Computed values

Hf2AuAs4 in P-4m2, at the lattice parameters of Hf2CuAs4 by r2SCAN → mean density of states in a window of roughly ±0.2 eV centred on EF 0.191 states/eV per atom
ScCr4C4 in I4/m, uniaxially strained by +1% along [110] by r2SCAN → mean density of states in a window of roughly ±0.2 eV centred on EF 0.738 states/eV per atom, E_strained − E_unstrained 0.525 meV/atom, longitudinal stress in uniaxial tension (+) or compression (−) 1.744 GPa
DyAgCu4 in F-43m, at the lattice parameters of UAgCu4 by HISS (remark: doubtful: the run may have ended in a false, metastable or unconverged electronic or spin state) → mean density of states in a window of roughly ±0.2 eV centred on EF 0.516 states/eV per atom, degree of spin polarisation around EF -2.44 %, largest atomic spin magnetic moment 4.363 μB
WMo2 in P-1, under 15 GPa by PBEsol → mean density of states in a window of roughly ±0.2 eV centred on EF 0.563 states/eV per atom
Sc2AgLi in Cmcm, on the lattice of Sc2AgZn by r2SCAN → mean density of states in a window of roughly ±0.2 eV centred on EF 0.896 states/eV per atom
TiAgGa in P63/mmc by optB88-vdW → mean density of states in a window of roughly ±0.2 eV centred on EF 0.937 states/eV per atom
NbGeO4 in Cmmm, +2% biaxial strain in the (001) plane, other dimensions held by PBEsol → mean density of states in a window of roughly ±0.2 eV centred on EF 0.272 states/eV per atom, E_strained − E_unstrained 13.00 meV/atom, direction-averaged in-plane stress σip (positive for tension) 9.868 GPa
Ta2W3N5 in Amm2, under 2.5 GPa by r2SCAN → mean density of states in a window of roughly ±0.2 eV centred on EF 0.371 states/eV per atom
SiGe2 in P6222 by WC → mean density of states in a window of roughly ±0.2 eV centred on EF 0.417 states/eV per atom
Bi3Sb2Se2 in C2/m by BEEF-vdW → mean density of states in a window of roughly ±0.2 eV centred on EF 0.319 states/eV per atom
SnZrSe2Te2 in Cm by rev-vdW-DF2 → mean density of states in a window of roughly ±0.2 eV centred on EF 0.307 states/eV per atom
Mg2Ge3 in Pnnm by PBEsol+D3(BJ) → mean density of states in a window of roughly ±0.2 eV centred on EF 0.338 states/eV per atom